At the r2SCAN+D4 level, Mo$_{2}$Si$_{2}$Te$_{7}$ in P312 shows a net spin moment of 0.00 μ_B/atom.
At the DFT-HSE06 level, MgNi$_{2}$O$_{4}$ in I4$_{1}$/amd (remark: the magnetic order is undecided) shows a net spin moment of 0.29 μ_B/atom.
According to DFT-r2SCAN, orthorhombic potassium thiocyanate has a net spin moment of 0.00 μ_B/atom.
According to r2SCAN+U+rVV10, lanthanum ferrite perovskite in Pnma has a net spin moment of 0.00 μ_B/atom. Measurements on LaFeO3 (Pnma) find a saturation moment per atom of 0.0088 μB (orthorhombic perovskite, single crystal, in a saturating field, weak ferromagnetic moment of canted antiferromagnet, bulk).
According to HSE06+D3, AgCu2AsS4 in Pmn21 has a net spin moment of 0.00 μ_B/atom.
At the r2SCAN+rVV10 level, Sr3Mg3Te2O12 in Ia-3d shows a net spin moment of 0.00 μ_B/atom.
At the DFT-r2SCAN level, La$_{3}$NdO$_{6}$ in Ia$\bar{3}$ (remark: 4f moments left out) shows a net spin moment of 0.00 μ_B/atom.
According to DFT-r2SCAN, Na$_{3}$SbO$_{3}$ in I$\bar{4}$3m has a net spin moment of 0.00 μ_B/atom.
According to DFT-PBEsol, Zr$_{5}$N$_{6}$ in R$\bar{3}$m has a net spin moment of 0.00 μ_B/atom.
At the r2SCAN+U level, Ba$_{2}$Sr$_{2}$NiFeMo$_{2}$O$_{12}$ in Pmmm shows a net spin moment of 0.00 μ_B/atom.
According to DFT-r2SCAN, V$_{4}$C$_{3}$Te in P6$_{3}$/mmc has a net spin moment of 0.19 μ_B/atom.
At the r2SCAN+rVV10 level, Cs$_{3}$HfIBr$_{6}$ in P4/mbm shows a net spin moment of 0.00 μ_B/atom.
According to r2SCAN+rVV10, K2Th5Sb6 in R-3m has a net spin moment of 0.00 μ_B/atom.
According to DFT-r2SCAN, Hf$_{12}$C$_{8}$As$_{3}$ in P6$_{3}$/mcm has a net spin moment of 0.00 μ_B/atom.
At the DFT-r2SCAN level, NaLaTi2O6 in Pmn21 shows a net spin moment of 0.00 μ_B/atom.
At the r2SCAN+rVV10 level, SnSiO$_{2}$F$_{4}$ in P$\bar{1}$ shows a net spin moment of 0.00 μ_B/atom.
According to DFT-r2SCAN, RbTaTeO$_{6}$ in P2/c has a net spin moment of 0.00 μ_B/atom.
At the DFT-r2SCAN level, thallium metavanadate in C2/c shows a net spin moment of 0.00 μ_B/atom.
According to r2SCAN+rVV10, Th$_{3}$Tl$_{5}$ in Cmcm has a net spin moment of 0.00 μ_B/atom.
According to DFT-r2SCAN, Co5Ir4 in Cmcm has a net spin moment of 0.00 μ_B/atom.
At the DFT-r2SCAN level, LaRhSe$_{3}$ in Pnma shows a net spin moment of 0.00 μ_B/atom.
According to DFT-r2SCAN, SmRu2Ge2 in I4/mmm (remark: 4f moments left out) has a net spin moment of 0.00 μ_B/atom.
According to r2SCAN+rVV10, KPtVO$_{4}$ in C2/m has a net spin moment of 0.00 μ_B/atom.
At the DFT-r2SCAN level, Ti$_{2}$W$_{2}$N$_{3}$ in I4/mmm shows a net spin moment of 0.00 μ_B/atom.
According to DFT-r2SCAN, NdAc$_{7}$O$_{8}$Te$_{4}$ in P2$_{1}$/m (remark: 4f moments left out) has a net spin moment of 0.00 μ_B/atom.
At the DFT-r2SCAN level, La$_{10}$Os$_{7}$Ir$_{3}$Si$_{10}$ in Pmm2 shows a net spin moment of 0.00 μ_B/atom.
At the r2SCAN+rVV10 level, Sb9Te in R-3m shows a net spin moment of 0.00 μ_B/atom.
At the r2SCAN+rVV10 level, SrCdZn$_{3}$Se$_{5}$ in P2$_{1}$3 shows a net spin moment of 0.00 μ_B/atom.
According to DFT-r2SCAN, W$_{2}$Re$_{5}$CN$_{2}$ in P$\bar{6}$m2 has a net spin moment of 0.00 μ_B/atom.
At the DFT-r2SCAN level, NaBa$_{3}$Ge$_{4}$ in Pmmn shows a net spin moment of 0.00 μ_B/atom.
According to DFT-r2SCAN, Co$_{2}$Ni$_{2}$Zn in I4/mmm has a net spin moment of 0.00 μ_B/atom.
According to r2SCAN+U, O1-nickel dioxide in P$\bar{3}$m1 has a net spin moment of 0.00 μ_B/atom.